Simulation summary

formula, functional, energy from the start [eV]
"Si: silicon with 2 P added and 3 Si removed, in charge state +1, structure 413ea1", PBEsol, -0.41